## beta-trisilicon tetranitride in P6_3/m, manganese substitutional on silicon (Mn_Si), defect conc. 1E20/cm3, q = -2, 5 unpaired e⁻, directional avg., excl. free-carrier scattering
PBEsol (partly with r²SCAN force constants) + T-matrix and Boltzmann transport results
remark: the same calculation in r2SCAN missed its lab check on dopants that give free carriers; the defect's scattering is probably a little low; leaves out scattering by the defect's spin or reorientation; may not be converged in the phonon mesh; this method makes the pure crystal's conductivity far too high
κ_L (300 K, boundary MFP 20 nm): 15.1 W/(m K)
κ_L (300 K, boundary MFP 100 nm): 25.6 W/(m K)
κ_L (300 K, boundary MFP 1000 nm): 40.1 W/(m K)

## monoclinic hafnium dioxide, arsenic substitutional on hafnium (As_Hf), defects of charge -1 at 1×10²⁰ cm⁻³, no scattering by free electrons or holes, mean over crystal directions
PBEsol (partly with r²SCAN force constants) + T-matrix and Boltzmann transport results
remark: the same calculation in r2SCAN missed its lab check on dopants that give free carriers; the host's anharmonic force constants fit less well than usual
LTC at room temperature with the defect modelled solely by its mass difference ΔM: 12.6 W/(m K)

## wurtzite zinc(II) oxide, tantalum substitutional on zinc (Ta_Zn), charge state +3, free-carrier scattering neglected, defect concentration 1 × 10²⁰ cm⁻³
r²SCAN + T-matrix and Boltzmann transport results
remark: this method missed its lab check on dopants that give free carriers; the defect's scattering is probably a little low
κ_L (⊥ c, 300 K): 19.3 W/(m K)
phonon thermal conductivity parallel to the c-axis at room temperature: 19.0 W/(m K)

## 4H-carborundum, chromium substitutional on silicon (Cr_Si), 4H phase, Si h-site, charge q = 0, 2 unpaired spins, defect density 1e20 cm⁻³, isotropic average
r²SCAN + T-matrix and Boltzmann transport results
remark: this method missed its lab check; leaves out scattering by the defect's spin or reorientation
LTC at room temperature with the defect modelled solely by its mass difference ΔM: 300 W/(m K)
phonon thermal conductivity at room temperature with defect-induced force-constant changes but no mass difference: 330 W/(m K)

## zinc-blende GaAs in F-43m, Gd on Ga's site, neutral, 1e20 defects/cm³
r²SCAN + T-matrix and Boltzmann transport results
remark: this method missed its lab check
κ_L (300 K, boundary MFP 20 nm): 5.35 W/(m K)
κ_L (300 K, boundary MFP 100 nm): 9.59 W/(m K)
κ_L (300 K, boundary MFP 1000 nm): 14.2 W/(m K)

## B3 aluminium arsenide, germanium substitutional on aluminum (Ge_Al), defects of charge +1, ignoring scattering from mobile carriers
r²SCAN + T-matrix and Boltzmann transport results
remark: this method missed its lab check on dopants that give free carriers; the defect's scattering is probably a little low
lattice contribution to the thermal conductivity at room temperature with 1 × 10¹⁷ defects per cm³: 100 W/(m K)
phonon heat conductivity for 1 × 10¹⁸ defects per cubic centimetre at room temperature: 99.5 W/(m K)
lattice thermal conductivity (LTC) with 1 × 10^19 defects/cm^3 at room temperature: 91.9 W/(m K)
phononic thermal conductivity at room temperature with 1 × 10²⁰ defects per cubic centimeter: 59.5 W/(m K)
lattice thermal conductivity (LTC) with 1 × 10^21 defects/cm^3 at room temperature: 24.4 W/(m K)

## corundum-type gallia, boron substitutional on gallium (B_Ga), charge q = 0, with off-site relaxation of B, n_def = 1×10²⁰ cm⁻³, avg. over directions
r²SCAN + T-matrix and Boltzmann transport results
remark: this method missed its lab check; the change in the bonds probably reaches beyond the atoms calculated
κ_L (300 K, boundary MFP 20 nm): 5.24 W/(m K)
κ_L (300 K, boundary MFP 100 nm): 7.81 W/(m K)
κ_L (300 K, boundary MFP 1000 nm): 11.5 W/(m K)

## alpha-Al2O3 in R-3c, Ag on Al's site, charge -2, Ag relaxed off the site, no free-carrier scattering, 1e20 defects/cm³, averaged over directions
r²SCAN + T-matrix and Boltzmann transport results
remark: this method missed its lab check on dopants that give free carriers; the defect's scattering is probably a little low; may not be converged in the phonon mesh
phonon thermal conductivity at room temperature with defect-induced force-constant changes but no mass difference: 30.1 W/(m K)

## wurtzite aluminium nitride, cerium substitutional on aluminum (Ce_Al), defects of charge +1 at 1×10²⁰ cm⁻³, no scattering by free electrons or holes, mean over crystal directions
r²SCAN + T-matrix and Boltzmann transport results
remark: this method missed its lab check on dopants that give free carriers
LTC at room temperature with the defect modelled solely by its mass difference ΔM: 132 W/(m K)

## hexagonal gallium(III) nitride, hydrogen at an interstitial site (H_i), charge state -1, free-carrier scattering neglected, defect concentration 1 × 10²⁰ cm⁻³
HSE06 (partly with r²SCAN force constants) + T-matrix and Boltzmann transport results
remark: the same calculation in r2SCAN missed its lab check on dopants that give free carriers; the defect's scattering is probably a little low
κ_L (⊥ c, 300 K): 158 W/(m K)
phonon thermal conductivity parallel to the c-axis at room temperature: 160 W/(m K)

## IGZO (ZnInGaO4) in R3m, V_O, orientational average, 1×10²⁰ cm⁻³ neutral defects on Ga1Zn3-coordinated oxygen sites of the ordered structure
HSE06 (partly with r²SCAN force constants) + T-matrix and Boltzmann transport results
remark: the same calculation in r2SCAN missed its lab check; the real, disordered material conducts heat much less well; a lower structure may have been missed; this charge state may not be the stable one
κ_L (300 K, boundary MFP 20 nm): 4.97 W/(m K)
κ_L (300 K, boundary MFP 100 nm): 8.19 W/(m K)
κ_L (300 K, boundary MFP 1000 nm): 13.5 W/(m K)

## zinc-blende Ge0.5Si0.5 in F-43m, tin substitutional on germanium (Sn_Ge), ordered structure, neutral charge state
r²SCAN + T-matrix and Boltzmann transport results
remark: this method missed its lab check; the real, disordered material conducts heat much less well
lattice contribution to the thermal conductivity at room temperature with 1 × 10¹⁷ defects per cm³: 128 W/(m K)
phonon heat conductivity for 1 × 10¹⁸ defects per cubic centimetre at room temperature: 126 W/(m K)
lattice thermal conductivity (LTC) with 1 × 10^19 defects/cm^3 at room temperature: 113 W/(m K)
phononic thermal conductivity at room temperature with 1 × 10²⁰ defects per cubic centimeter: 71.2 W/(m K)
lattice thermal conductivity (LTC) with 1 × 10^21 defects/cm^3 at room temperature: 30.3 W/(m K)

## rock-salt magnesia, carbon substitutional on magnesium (C_Mg), +2 charge state, C displaced from the lattice site on relaxation, without phonon–carrier scattering
r²SCAN + T-matrix and Boltzmann transport results
remark: this method missed its lab check on dopants that give free carriers; the defect's scattering is probably a little low
lattice contribution to the thermal conductivity at room temperature with 1 × 10¹⁷ defects per cm³: 53.7 W/(m K)
phonon heat conductivity for 1 × 10¹⁸ defects per cubic centimetre at room temperature: 53.4 W/(m K)
lattice thermal conductivity (LTC) with 1 × 10^19 defects/cm^3 at room temperature: 50.6 W/(m K)
phononic thermal conductivity at room temperature with 1 × 10²⁰ defects per cubic centimeter: 35.9 W/(m K)
lattice thermal conductivity (LTC) with 1 × 10^21 defects/cm^3 at room temperature: 15.7 W/(m K)

## zinc-blende indium(III) arsenide in F-43m, sulfur substitutional on arsenic (S_As), defects of charge +1, ignoring scattering from mobile carriers
r²SCAN + T-matrix and Boltzmann transport results
remark: this method missed its lab check on dopants that give free carriers; the defect's scattering is probably a little low; the host's gap nearly or wholly closes in this functional
lattice contribution to the thermal conductivity at room temperature with 1 × 10¹⁷ defects per cm³: 24.2 W/(m K)
phonon heat conductivity for 1 × 10¹⁸ defects per cubic centimetre at room temperature: 24.1 W/(m K)
lattice thermal conductivity (LTC) with 1 × 10^19 defects/cm^3 at room temperature: 23.6 W/(m K)
phononic thermal conductivity at room temperature with 1 × 10²⁰ defects per cubic centimeter: 20.4 W/(m K)
lattice thermal conductivity (LTC) with 1 × 10^21 defects/cm^3 at room temperature: 12.1 W/(m K)

## cubic boron monoarsenide in F-43m, titanium substitutional on boron (Ti_B), 1 × 10²⁰ cm⁻³ neutral defects, each with 1 unpaired electron and Ti off the site, effectively an interstitial with an adjacent vacancy
r²SCAN + T-matrix and Boltzmann transport results
remark: this method missed its lab check; leaves out scattering by the defect's spin or reorientation; rough, as its electronic state depends on the k-points
κ_L (300 K, boundary MFP 20 nm): 13.2 W/(m K)
κ_L (300 K, boundary MFP 100 nm): 24.1 W/(m K)
κ_L (300 K, boundary MFP 1000 nm): 35.7 W/(m K)

## c-boron nitride, chlorine substitutional on nitrogen (Cl_N), charge state +2, free-carrier scattering neglected, defect concentration 1 × 10²⁰ cm⁻³
r²SCAN + T-matrix and Boltzmann transport results
remark: this method missed its lab check on dopants that give free carriers; the defect's scattering is probably a little low
phonon thermal conductivity at room temperature with defect-induced force-constant changes but no mass difference: 601 W/(m K)

## zinc-blende InP in F-43m, Te on P's site, charge +1, no free-carrier scattering
PBEsol (partly with r²SCAN force constants) + T-matrix and Boltzmann transport results
remark: the same calculation in r2SCAN missed its lab check on dopants that give free carriers; the defect's scattering is probably a little low
lattice contribution to the thermal conductivity at room temperature with 1 × 10¹⁷ defects per cm³: 50.8 W/(m K)
phonon heat conductivity for 1 × 10¹⁸ defects per cubic centimetre at room temperature: 48.0 W/(m K)
lattice thermal conductivity (LTC) with 1 × 10^19 defects/cm^3 at room temperature: 37.1 W/(m K)
phononic thermal conductivity at room temperature with 1 × 10²⁰ defects per cubic centimeter: 21.7 W/(m K)
lattice thermal conductivity (LTC) with 1 × 10^21 defects/cm^3 at room temperature: 9.86 W/(m K)

## zinc-blende boron monophosphide, silicon substitutional on boron (Si_B), charge state +1, free-carrier scattering neglected, defect concentration 1 × 10²⁰ cm⁻³
r²SCAN + T-matrix and Boltzmann transport results
remark: this method missed its lab check on dopants that give free carriers
κ_L (300 K, boundary MFP 20 nm): 28.9 W/(m K)
κ_L (300 K, boundary MFP 100 nm): 71.9 W/(m K)
κ_L (300 K, boundary MFP 1000 nm): 157 W/(m K)

## wurtzite InN in P63mc, As on In's site, charge +2, no free-carrier scattering, averaged over directions
PBEsol (partly with r²SCAN force constants) + T-matrix and Boltzmann transport results
remark: the same calculation in r2SCAN missed its lab check on dopants that give free carriers; the defect's scattering is probably a little low; the host's gap nearly or wholly closes in this functional
lattice contribution to the thermal conductivity at room temperature with 1 × 10¹⁷ defects per cm³: 112 W/(m K)
phonon heat conductivity for 1 × 10¹⁸ defects per cubic centimetre at room temperature: 110 W/(m K)
lattice thermal conductivity (LTC) with 1 × 10^19 defects/cm^3 at room temperature: 97.0 W/(m K)
phononic thermal conductivity at room temperature with 1 × 10²⁰ defects per cubic centimeter: 61.2 W/(m K)
lattice thermal conductivity (LTC) with 1 × 10^21 defects/cm^3 at room temperature: 26.2 W/(m K)

## tetragonal rutile stannic oxide, vanadium substitutional on tin, defects of charge +1 at 1×10²⁰ cm⁻³, no scattering by free electrons or holes, mean over crystal directions
PBEsol (partly with r²SCAN force constants) + T-matrix and Boltzmann transport results
remark: the same calculation in r2SCAN missed its lab check on dopants that give free carriers; the change in the bonds probably reaches beyond the atoms calculated
LTC at room temperature with the defect modelled solely by its mass difference ΔM: 34.6 W/(m K)

## bixbyite indium sesquioxide, copper substitutional on indium (Cu_In), In site with S6 symmetry, charge state +2, free-carrier scattering neglected, defect concentration 1 × 10²⁰ cm⁻³
PBEsol (partly with r²SCAN force constants) + T-matrix and Boltzmann transport results
remark: the same calculation in r2SCAN missed its lab check on dopants that give free carriers; sensitive to a small gap between the defect's levels
LTC at room temperature with the defect modelled solely by its mass difference ΔM: 12.5 W/(m K)

## zinc-blende gallium(III) phosphide, oxygen substitutional on phosphorus (O_P), charge state -1, free-carrier scattering neglected, defect concentration 1 × 10²⁰ cm⁻³
HSE06 (partly with r²SCAN force constants) + T-matrix and Boltzmann transport results
remark: the same calculation in r2SCAN missed its lab check on dopants that give free carriers; from a small supercell, whose images affect the defect strongly
LTC at room temperature with the defect modelled solely by its mass difference ΔM: 109 W/(m K)

## wurtzite BeO in P63mc, Cl on O's site, charge +1, no free-carrier scattering, 1e20 defects/cm³
r²SCAN + T-matrix and Boltzmann transport results
remark: this method missed its lab check on dopants that give free carriers; the defect's scattering is probably a little low
κ_L (⊥ c, 300 K): 193 W/(m K)
phonon thermal conductivity parallel to the c-axis at room temperature: 196 W/(m K)

## AlSb in F-43m, Ge on Sb's site, charge -1, no free-carrier scattering, 1e20 defects/cm³
r²SCAN + T-matrix and Boltzmann transport results
remark: this method missed its lab check on dopants that give free carriers; the defect's scattering is probably a little low
κ_L (300 K, boundary MFP 20 nm): 5.42 W/(m K)
κ_L (300 K, boundary MFP 100 nm): 13.5 W/(m K)
κ_L (300 K, boundary MFP 1000 nm): 27.6 W/(m K)